Calculated properties

| Formula | Symmetry | System | Functional | Remark | Result |
|---|---|---|---|---|---|
| single-silanol-terminated (101) surface of α-cristobalite SiO₂ with a hydroxyl density of 4.9 nm⁻² | - | etch step (*CH2)SiF(CH3)2 + HF(g) + NH3(g) → *CH3 + NH3(g) + SiF2(CH3)2(g) (HF breaking the last Si-C back bond, with NH3 as the proton's relay), simulation cell of 1.63 nm² | transition-state theory on rev-vdW-DF2//r2SCAN+rVV10 | r2SCAN+rVV10 missed its lab check on barriers; a higher saddle may lie on the way | log10(k/s⁻¹) for barrier crossing from the adsorbed state at 25 °C -15.7; log10(k/s⁻¹) for barrier crossing from the adsorbed state at 250 °C -3.7; log10(k/s⁻¹) for barrier crossing from the adsorbed state at 600 °C 2.8 |
| carborundum (SiC) | F4̄3m, #216 | Mo_Si at the Si core of the 90° Shockley partial dislocation, Burgers vector 1/6⟨112⟩, line along ⟨110⟩, glide plane (111), core structure: glide set, with the double-period reconstruction, one defect per 12.3 Å of line | HSE06 on r2SCAN geometries | the same calculation in r2SCAN missed its lab check in Si | defect–dislocation binding energy for q = +1, positive for attraction 0.96 eV; defect–dislocation binding energy for q = 0, positive for attraction 1.07 eV |
| the reaction Ta(CH3O)5(NH3)* → Ta(CH3O)5(NH2)* + H* on N-terminated ε-TaN(10-11) | - | - | harmonic transition-state theory on rev-vdW-DF2 | this method missed its lab check on barriers; the barrier may be too low, as DFT didn't follow the whole path | log10 k_fwd (s⁻¹) at 200 °C 1.8; log10 k_fwd (s⁻¹) at 300 °C 3.7; log10 k_fwd (s⁻¹) at 400 °C 5.0; log10 of the reverse rate constant in s⁻¹ at 300 °C, per site at unit coverages 0.2 |
| monoclinic HfO2 | P21/c | Sc on Hf's site next to interstitial H, charge -1, spin 1/2, about C1 symmetry, nucleus: Hf with 7 O at 2.04 to 2.26 Å, 5.79 Å from the atom with the most spin | HSE06 hybrid DFT | this charge is never the stable one | integrated spin magnetization in the atom's Voronoi volume 0.011 electrons; s-projected spin magnetization within the atom's PAW sphere 0.001 electrons; d-projected spin magnetization within the atom's PAW sphere 0.011 electrons |